Compound; Symmetry; Method; Remark; Energy of mixing from PbTe and PbSe in the Fm-3m structure [meV/atom]
cubic Pb₄Te₃Se; Pm3̄m; PBEsol; doubtful: the cell and its end members may not have kept one structure; 23.94
cubic Pb₄TeSe₃; Pm3̄m; LAK; -; 28.55
tetragonal Pb₂TeSe; P4/mmm; LAK; -; 35.53